Simulation summary

Task: estimate the ωB97M-V/SMD//B3LYP-D4 result for the second transition state in the aqueous cleavage of the Si-H bond of SiH(SiH3)2-H (a cluster model of silicon) by NH2O⁻ (3 further explicit waters, etchant at 1 mol/L, associative path; at this point: Si-H breaks and H transfer).
Answer: Si-H Wiberg bond order (bond to the leaving group) 0.14, intrinsic atomic orbital charge on the central Si 0.60 e and intrinsic atomic orbital charge on the leaving H -0.26 e

Q: What does r²SCAN+rVV10 give for MoF₆ on the bare (010) surface of orthorhombic NiSi (Pnma, b the shortest lattice parameter) (coverage 0.89 per nm², reacted: split into MoF4 (on Ni and Si) and 2 × F (on Si), 2 Mo-F bonds opened) (remark: not checked against measurements; the thin slab distorts; the surface is metastable, as it has a lower form; other products may be lower)?
A: The reactive adsorption energy from the gas (negative if exothermic) is -3.68 eV.

Task: estimate the r²SCAN+rVV10 result for an M-phase (P21/c) HfO₂ (111) film with 5 layers of metal ions and vacuum on both sides (with 1 × (O replaced by 2 Cl) on each face per 49 Å² cell) (remark: not checked against measurements).
Answer: spacing between cation layers 1 and 2 (counted from the surface, mean of both faces) 2.814 Å and spacing between cation layers 2 and 3 (counted from the surface, mean of both faces) 2.808 Å

Task: estimate the PBE0-D3(BJ)//ωB97X-D3(BJ) result for the gas-phase dissociative electron attachment e⁻ + Mg(NEtMe)(OH) → Mg(OH) + NEtMe⁻ (remark: not checked against measurements).
Answer: thermochemical threshold energy at 0 K 2.22 eV

Task: estimate the RPBE//rev-vdW-DF2 result for the (2 1 3) tetragonal VAl₃ surface in I4/mmm, #139 (outer planes as cut: V/Al/Al/Al at depths of 0.0/0.4/0.7/1.1 Å, axes: 3.8 × 3.8 × 8.3 Å) (remark: not checked against measurements).
Answer: surface energy (at mid-range chemical potentials) 1.97 J/m2

Task: estimate the PBEsol result for rutile TiO2 with 3 Ce for Ti in 8 formula units (one quasi-random cell, stress-free, space group C2, the ideal rutile cell's axes a ≤ b) (remark: the same calculation in r2SCAN+rVV10 missed its lab check; the cell is polar, so this may be a frozen ferroelectric's response; undoped rutile TiO2 comes out much too soft).
Answer: soft-mode frequency along a 50 cm-1, soft-mode frequency along b 50 cm-1, soft-mode frequency along c 104 cm-1, soft-mode share of the ionic permittivity along a 0.11, soft-mode share of the ionic permittivity along b 0.11 and soft-mode share of the ionic permittivity along c 0.27

Task: estimate the r²SCAN-D4/SMD//B3LYP-D4 with 12 explicit outer waters result for the aqueous-phase ligand exchange [Mn(H₂O)₆]²⁺ + HO₂⁻ → [Mn(HO₂)(H₂O)₅]⁺ + H₂O (ligand, in any protonation state: peroxide) (remark: the same calculation in ωB97M-V/SMD missed its lab check; the method's mean absolute error on like measurements is 1.9 log units).
Answer: log10 of the binding constant at 25 °C 3.1

Q: What does HSE06-D3(BJ)//r²SCAN+rVV10 give for dicarbonyl(cyclopentadienyl)(ethyl)ruthenium adsorbed on amorphous Ta₂O₅ surface with an OH density of 4.7 nm⁻² (1.27 nm² cell) (remark: not checked against measurements; one patch of a glass that a learned potential made; the slab has a lower form)?
A: The molecular adsorption energy (negative if bound) is -1.34 eV.

Task: estimate the PBE0-D3(BJ) result for the gas-phase reaction Si(NHMe)4 → Si(NHMe)3 + NHMe (remark: not checked against measurements).
Answer: bond dissociation enthalpy at 298 K 421.1 kJ/mol and reaction entropy at 298 K and 1 bar 211 J/(mol K)

Q: What does optB88-vdW//rev-vdW-DF2 give for Al(CH3)3F adsorbed on W(110) (remark: the same calculation in rev-vdW-DF2 missed its lab check; a pose with a barely broken bond is lower; some starts fell apart, so it may be short-lived)?
A: The formation energy (against Al(s), CH4(g), HF(g) and H2(g)) is -1.11 eV.

Task: estimate the ωB97M-V without VV10//ωB97X-D3(BJ) result for gaseous SnMe2I (name: iododimethyltin) (remark: not checked against measurements).
Answer: mean static electronic polarizability 16.2 Å³

Q: What does transition-state theory on HSE06-D3(BJ)//r²SCAN+rVV10 give for tetrakis(dimethylamido)hafnium adsorbed on a full inhibitor layer of tris(dimethylamino)(methyl)silane (bound by SiMe(NMe2)3 + H* → SiC5H15N2* + C2H7N; 1.4 per nm²) on amorphous SiO₂ surface with an OH density of 4.1 nm⁻² (1.45 nm² cell) (remark: not checked against measurements; one patch of a glass that a learned potential made; the slab has a lower form; with estimated vibrations)?
A: The Arrhenius activation energy of molecular desorption (250 °C) is 0.88 eV, the log10 of the rate constant of molecular desorption in s⁻¹ (150 °C) is 8.6, the log10 of the rate constant of molecular desorption in s⁻¹ (250 °C) is 10.6 and the log10 of the rate constant of molecular desorption in s⁻¹ (350 °C) is 12.0.

Q: What does scalar-relativistic CCSD(T) give for a neutral Ne atom interacting with a second neutral Ne atom in vacuum (lowest electronic state found, spin-unrestricted) (remark: unlike r2SCAN's)?
A: The net number of unpaired spins (0.35 Å apart) is 0.00 and the net number of unpaired spins (0.4 Å apart) is 0.00.

Q: What does r2SCAN give for an O atom (bonded to 2 Ga and 1 Zn; 2.96 Å from the defect) at an O vacancy (charge 0; the missing O was bonded to 2 In and 2 Zn; nearest metals In at 1.8 Å, In at 2.2 Å, Zn at 2.5 Å and Zn at 2.6 Å) in low-density amorphous InGaZnO₄ (5.24 g/cm³) (remark: such values missed their lab check; a learned potential made the glass)?
A: The quadrupole coupling C_Q of ¹⁷O is 3.93 MHz and the field-gradient asymmetry η is 0.89.

Task: estimate the PBEsol on r²SCAN+rVV10 geometries result for a free-standing wurtzite (P6_3mc) AlN(0001) slab with 2 cation layers (2×2 cell, with 3 × (F⁻ added on the positive face and H⁺ added on the negative face) per 33 Å² cell) (remark: not checked against measurements; sensitive to the arrangement of H).
Answer: vacuum level at the polarization's positive face minus that at its negative face 4.33 eV

Task: estimate the HSE06-D3(BJ)//r²SCAN+rVV10 result for the reaction butanal → C4H7O* + H* (as an enolate) on a-MoO₃ with 4.1 OH/nm² (Mo native oxide model) (1.46 nm² cell) (remark: r2SCAN+rVV10 missed its lab check on barriers; one patch of a glass that a learned potential made).
Answer: activation barrier (from the adsorbed state) 1.31 eV and transition-state energy (relative to the separated reactants) 0.38 eV

Q: What does r²SCAN+rVV10 give for AlCl3 adsorbed on bare Ni(111) (coverage 1.20 per nm², intact) (remark: at best metastable, as a reacted form is lower in r2SCAN+rVV10)?
A: The net Bader charge on the adsorbate is 0.08 e, the work function change on adsorption is 0.56 eV and the magnitude of the adsorbate's Hirshfeld spin moment is 0.02 μB.

Q: What does rev-vdW-DF2//r²SCAN+rVV10 give for HF on amorphous Al₂O₃ (7.2 F per nm²) (coverage 0.90 per nm², intact) (remark: not checked against measurements; one small patch, and a learned potential made the glass; the surface is metastable, as it has a lower form; at best metastable, as a reacted form is lower in r2SCAN+rVV10; a bond of the surface opens)?
A: The adsorption energy (negative if bound) is -0.91 eV.

Task: estimate the HSE06 result for a substitutional H dopant (H_Ge) in diamond-cubic Ge.
Answer: distance from the H atom to its nearest neighbour, Ge (charge 0) 1.56 Å, displacement of the H atom from the lattice site (charge 0) 0.99 Å, distance from the H atom to its nearest neighbour, Ge (charge -1) 1.58 Å, displacement of the H atom from the lattice site (charge -1) 1.05 Å, distance from the H atom to its nearest neighbour, Ge (charge -2) 1.58 Å and displacement of the H atom from the lattice site (charge -2) 1.05 Å

Q: What does LDA on r²SCAN+rVV10 geometries give for the ZrB₂/o-Hf₀.₅Zr₀.₅O₂/ZrB₂ stack in short circuit ((001)-oriented Pca2_1 film, Zr-terminated (0001) electrodes) (8 cation planes thick, ordered alloy, AlB2-type ZrB2 strained to fit the film, abrupt single-domain model, polarization counted from cubic fluorite) (remark: the same calculation in r2SCAN+rVV10 missed its lab check; includes any change in the interface's bonding)?
A: The change in the electron barrier on polarization switching (pointing away from the electrode minus toward it) is 0.31 eV.

Task: estimate the B3LYP-D4/C-PCM result for the intermediate in the aqueous oxidation of the Si-Si bond of SiH(OH)-SiH2 in the ring SiH(OH)(SiH2)3 (a cluster model of amorphous silicon) by HO2⁻ (3 further explicit waters, etchant at 1 mol/L, multistep oxidation; at this point: adduct).
Answer: Si-Si distance (bond to the leaving group) 2.568 Å

Task: estimate the ωB97M-V//ωB97X-D3(BJ) result for the Ru⁺ + O₂CH dissociation channel of gaseous Ru(O₂CH)⁺ (remark: not checked against measurements; an atom's spin-orbit lowering may be too small).
Answer: dissociation energy at 0 K 3.09 eV

Q: What does DD-RSH-CAM give for an interstitial Ru atom (Ruᵢ) in orthorhombic Si₂ON₂ in Cmc2₁, #36 (remark: a lower state may be missing; less sure for a partly filled d or f shell; a charge may not be stable; the host's gap may be too wide; this method missed its lab check)?
A: The transition level above valence band (+1/0) is 5.08 eV, the transition level below conduction band (+1/0) is 3.02 eV, the transition level above valence band (0/-1) is 5.21 eV and the transition level below conduction band (0/-1) is 2.90 eV.

Task: estimate the PBEsol ΔSCF on r²SCAN+rVV10 geometries result for a surface Al atom (bonded to 6 Ru and 4 Al, and to Cl of the adsorbate; 0.1 Å below the adsorbate-free surface's top heavy atom; one of 3 alike) beside reacted Si2Cl6 (split into Cl3Si2 (on Ru) and 3 × Cl (on Al and Ru)) on bare, unpassivated (110) RuAl (coverage 1.00 per nm²) (remark: its lab check passed, but had no case like this; other products may be lower).
Answer: core-level Al 2p3/2 binding-energy shift (relative to the substrate's own line) 0.60 eV